Ga on As's site near the interface of HfO2 on GaAs(110), 1.1 Å into the GaAs from interface 1, the upper (110) face of GaAs against HfO2, at a site bonded to 3 Ga + 1 Hf
functional: TASK
remark: one site in one model; not converged with the cell's size; the same calculation in HSE06 missed its lab check
Fermi level position above the GaAs VBM where the stable charge state changes between 0 and -1: 1.00 eV
Fermi level position above the GaAs VBM where the stable charge state changes between -1 and -2: 1.04 eV

A-lanthana, Y–Zr complex (Y_{La}–Zr_{La}), charge 0, spin 1/2, about Cs symmetry, nucleus: Zr with 5 O at 2.06 to 2.13 Å, part of the defect and with the most spin
functional: r²SCAN on HSE06 geometries
remark: this charge is never the stable one; the isotropic part lacks core polarization; in a test radical the isotropic part was over 25% off the all-electron value
⁹¹Zr dipolar hyperfine term T (A∥ = a_iso + 2T): -6.47 MHz

gas-phase dissociative ionization e⁻ + CoCp(PF3) → CoCp⁺ + PF3 + 2 e⁻
functional: r²SCAN-D4//ωB97X-D3(BJ)
remark: not checked against measurements
thermochemical threshold at 0 K: 9.03 eV

Mo_Sn-doped Zn2SnO4 (P4122) at 25% site fraction, 3.1×10²¹ Mo/cm³, neutral dopants in a periodic supercell, undoped r2SCAN lattice parameters, without SOC
functional: LAK on r²SCAN geometries
remark: not checked against measurements
Mo d-band center (majority spin, in the conduction band) relative to the valence band maximum: 2.79 eV
bottom of the majority-spin Mo d level in the conduction band, above the valence band edge: 2.62 eV
majority-spin Mo d band top in the conduction band, referenced to the valence band maximum: 2.98 eV
majority-channel occupation of the conduction-band Mo d level: 0.0 %
Mo weight of the majority-spin Mo d level in the conduction band: 77 %

a-In-Ga-Zn-O (In:Ga:Zn = 3:2:1) containing an O_i defect, site in which it sits as a peroxide ion with charge 0, the two O atoms having In neighbours at 2.28, 2.43, 2.49 Å and at 2.14, 2.20, 2.43 Å respectively
functional: HISS
remark: a learned potential made the glass; not checked against measurements, and a related check on crystals missed; a single hole may be bound too weakly; one site in one model; a lower form of another sort isn't counted
(0/-) acceptor level below the conduction band: 1.78 eV
(-/2-) double acceptor level below the conduction band: 2.00 eV
(0/-) acceptor level above the valence band: 1.57 eV
(-/2-) double acceptor level above the valence band: 1.35 eV

amorphous GaZnO_x (Ga/Zn = 5/1), O atom (bonded to 3 Ga; 3.64 Å from the defect) at an O vacancy (charge +2; the missing O was bonded to 3 Ga; nearest metals Ga at 1.9 Å, Ga at 2.6 Å, Ga at 2.8 Å, Ga at 3.0 Å and Ga at 3.0 Å)
functional: HSE06 on r²SCAN geometries
remark: such values missed their lab check; a learned potential made the glass; includes a lasting rearrangement of the glass
¹⁷O NMR quadrupolar coupling parameter C_Q: 6.06 MHz

fluorine-terminated m-HfO2(-111) with a F surface density of 18.3 nm⁻², reaction Hf* + 4 F* + 3 Zn(C2H5)2(g) → Hf vacancy + HfF(C2H5)3(g) + 3 ZnF(C2H5)(g) at a top Hf atom (originally bonded to 6 F; already out on the surface, 6.3 Å from its lattice site), after surface restructuring, in a cell of 1.31 nm²
functional: rev-vdW-DF2//r²SCAN+rVV10
remark: r2SCAN+rVV10 missed its lab check on which materials etch; the surface has many rebuilt forms, and lower ones may exist; the surface is metastable, as it has a lower form
overall energy of reaction per atom etched: 5.50 eV

an O vacancy with added H near the interface of amorphous La2O3 on amorphous SiO2, 1.6 Å into the amorphous SiO2 from interface 1
functional: hybrid DFT (HSE06)
remark: one site in one model; the defect moves or rebonds away from this site; the passivant doesn't stay bonded at the defect; an unsure charge correction; its depth differs with its charge; not checked against measurements
energy gain on capture of a free H atom (positive if bound), Fermi level at the a-La2O3 valence band maximum: 5.90 eV
H binding energy with EF at midgap of a-La2O3 (free-atom reference, positive = bound): 3.54 eV

thermally driven ALD of Ir on Ir(211) with iridium 2,4-pentanedionate, Ir(C5H7O2)3, followed by NH3, doses: 10 Pa for 2 s then 100 Pa for 10 s, with 5 s purges, acac: acetylacetonate
functional: a mean-field microkinetic model on optB88-vdW//rev-vdW-DF2 (worse than guessing on published processes)
remark: this model missed its lab check; every site acts as a step edge in the model; the model has no sink for the precursor's carbon, so any that stays limits growth; no sign that the precursor is stable
high-temperature end of the ALD window for a scan from 50 to 400 °C: 400 °C

NH2/H-terminated AlN(10-10) (one NH2 on each top-layer Al, one H on each top-layer N), Cl atom (bonded to Si; one of 2 alike) of intact adsorbed SiCl4, surface coverage 1.08 nm⁻²
functional: r²SCAN+rVV10
internuclear distance of the chlorine-silicon bond: 2.16 angstrom
height above the topmost non-hydrogen atom of the adsorbate-free surface: 2.9 angstrom

clean Si(001)-2×1 apart from a top layer of Ge, reaction SnH2* → SnH* + H* (decomposition of an adsorbed fragment; the group's H moves to a surface Ge atom that is bonded to its site) bridging neighbouring atoms of two dimers in one row (Ge and Ge), cell area 2.36 nm²
functional: transition-state theory on rev-vdW-DF2//r²SCAN+rVV10
remark: r2SCAN+rVV10 missed its lab check on barriers; the reference surface relaxed to a lower form
log₁₀(k/s⁻¹) for barrier crossing at 400 °C: 9.5
log₁₀(k/s⁻¹) for barrier crossing at 600 °C: 10.2
log₁₀(k/s⁻¹) for barrier crossing at 800 °C: 10.7
log₁₀(k/s⁻¹) for barrier crossing at 1000 °C: 11.0

reaction Ru(Me-amd)2(CO)2* → Ru(Me-amd)2(CO)* + CO* on Ru/Si-terminated CsCl-type RuSi(110), Me-amd: N,N'-dimethylacetamidinate
functional: harmonic transition-state theory on r²SCAN+rVV10//rev-vdW-DF2
remark: the same calculation in rev-vdW-DF2 missed its lab check on barriers; the barrier may be too low, as DFT didn't follow the whole path
log10(kf/s⁻¹) at 200 °C: 12.5
log10(kf/s⁻¹) at 300 °C: 12.5
log10(kf/s⁻¹) at 400 °C: 12.5
log10(k_rev/s⁻¹) at 300 °C, per site at unit coverages: -9.0
log10 of the reactive sticking coefficient at 300 °C: 0.0

β-Si3N4(0001) (OH: 6.0 nm⁻², NH: 6.0 nm⁻²), etch step (*N)SiF3 + HF(g) → *NH + SiF4(g) (HF breaking the last Si-N back bond, with a neighbouring group of the surface as the proton's relay; once the site has reacted with 2 HF), cell area 1.50 nm²
functional: r²SCAN+rVV10
remark: one edge is a state of the slab's back; the surface is metastable, as it has a lower form
slab valence band maximum (VBM) including surface states, relative to vacuum, before reaction: -6.47 eV
slab conduction band minimum (CBM) including surface states, relative to vacuum, before reaction: -1.86 eV
highest occupied energy level of the slab relative to vacuum after the reaction step and removal of any gaseous product: -5.89 eV
E_LUMO − E_vac of the slab (after the step, any gaseous product desorbed): -1.25 eV

non-crystalline InGaZnO4 formed by cooling at 270 kelvin per picosecond, O atom (neighbours In at 2.06 Å (which has 4 O), In at 2.09 Å (6 O), Zn at 2.14 Å (5 O); 3.47 Å from the defect) at an O vacancy with one H 3.0 Å away (charge 0; as H on metal; the missing O was bonded to 1 In, 1 Ga and 1 Zn; the metals nearest to the vacant site are Zn at 1.7 Å, In at 2.1 Å, Ga at 2.5 Å, Zn at 3.2 Å and Zn at 3.5 Å)
functional: LAK on r²SCAN geometries
remark: not checked against measurements; a learned potential made the glass; this form is never the stable one in HSE06
¹⁷O isotropic hyperfine coupling constant: -69.0 MHz
smallest-magnitude principal value of the ¹⁷O hyperfine tensor: -48.0 MHz
¹⁷O hyperfine principal value (intermediate in magnitude): -49.0 MHz
oxygen-17 principal hyperfine parameter A of largest magnitude: -110 MHz

β-gallium(III) oxide, substitutional Sr on the Ga site (Sr_{Ga}), 6-fold O-coordinated Ga site, mean distance 2.00 Å, total magnetic moment 1 μB for q = 0 and 0 μB for q = -1
functional: DD-r²SCAN
remark: the same atoms are lower as another defect; such barriers missed their lab check, and real ones can be far lower
ΔEb for electron capture, q = 0 (classical, from potential energy curves along the configuration coordinate): 1.02 eV
activation barrier for capture of an electron at charge 0, Marcus model: 1.33 eV

a-InGaZnO (In:Ga:Zn = 4:1:1), O atom (neighbours In at 2.19 Å (which has 6 O), In at 2.21 Å (4 O), In at 2.23 Å (6 O), In at 2.23 Å (6 O); 2.85 Å from the defect) at interstitial H (charge -1; as H on metal; nearest metals In at 1.8 Å, In at 3.1 Å, In at 3.4 Å, In at 3.5 Å and In at 3.5 Å)
functional: HSE06 ΔSCF on r²SCAN geometries
remark: not checked against measurements; a learned potential made the glass; usually not the lowest form at this charge; without the cell's charged background, about 0.2 eV higher per unit of positive charge
O 1s binding energy relative to the average for oxygen in the defect-free film: -0.46 eV